Calculated properties

At the DFT (LDA) level, wurtzite AlN with Zn on 16.7% of the cation sites and Si on 16.7% of the cation sites ((0001) film at +1% biaxial strain, one quasi-random Al32Zn8Si8N48 cell) (remark: not checked against measurements) shows a longitudinal wave velocity along the c axis at constant electric displacement of 9.98 km s⁻¹.
According to DFT-HSE06, O-doped wurtzite Al0.75Sc0.25N with O on 6.25% of anion sites and charge-compensating vacancies on 2.08% of cation sites (stress-free, one quasi-random Al35Sc12N45O3 cell) has a longitudinal wave velocity along the c axis at constant electric displacement of 9.36 km s⁻¹.
At the DFT (LDA) level, wurtzite Al0.75Sc0.25N with La on 8.33% of the cation sites ((0001) film at -1% biaxial strain, one quasi-random Al32Sc12La4N48 cell) (remark: not checked against measurements) shows a longitudinal wave velocity along the c axis at constant electric displacement of 8.38 km s⁻¹.
According to DFT-PBEsol, (Sr, Hf)-codoped w-AlN with Sr on 4.17% and Hf on 4.17% of cation sites (stress-free, one quasi-random Al44Sr2Hf2N48 cell) has a longitudinal wave velocity along the c axis at constant electric displacement of 9.39 km s⁻¹.
According to DFT (LDA), (Li, P)-codoped w-GaN with Li on 4.17% and P on 4.17% of cation sites (stress-free, one quasi-random Ga44Li2P2N48 cell) (remark: not checked against measurements) has a longitudinal wave velocity along the c axis at constant electric displacement of 8.07 km s⁻¹.
At the DFT (LDA) level, wurtzite ZnO with S on 4.17% of the anion sites (stress-free, Zn48O46S2 cell) (remark: not checked against measurements) shows a longitudinal wave velocity along the c axis at constant electric displacement of 6.55 km s⁻¹.
At the DFT-PBEsol level, wurtzite AlN with La on 25% of the cation sites, with the dopants filling whole columns along c (stress-free, Al36La12N48 cell) shows a longitudinal wave velocity along the c axis at constant electric displacement of 8.13 km s⁻¹.
At the DFT-r2SCAN level, wurtzite-structure Al0.75Sc0.25N with 18.8% cation-site occupancy by zirconium and 6.25% charge-compensating metal-site vacancies (stress-free, one quasi-random Al24Sc12Zr9N48 cell) shows a longitudinal wave velocity along the c axis at constant electric displacement of 7.39 km s⁻¹.
At the DFT-PBEsol level, wurtzite AlN with Fe on 4.17% of the cation sites (stress-free, one quasi-random Al46Fe2N48 cell) shows a longitudinal wave velocity along the c axis at constant electric displacement of 10.59 km s⁻¹.
According to DFT (LDA), wz-Ga0.75Sc0.25N with a cation-site La concentration of 4.17% (stress-free, one quasi-random Ga34Sc12La2N48 cell) (remark: not checked against measurements) has a longitudinal wave velocity along the c axis at constant electric displacement of 6.98 km s⁻¹.
According to r2SCAN+rVV10, wz-AlN with a cation-site Lu concentration of 33.3% ((0001) film at 0% biaxial strain, one quasi-random Al32Lu16N48 cell) (remark: not checked against measurements) has a longitudinal wave velocity along the c axis at constant electric displacement of 6.63 km s⁻¹.
At the DFT-r2SCAN level, (Mg, Si)-codoped w-AlN with Mg on 16.7% and Si on 16.7% of cation sites ((0001) film at +3% biaxial strain, one quasi-random Al32Mg8Si8N48 cell) (remark: not checked against measurements) shows a longitudinal wave velocity along the c axis at constant electric displacement of 10.05 km s⁻¹.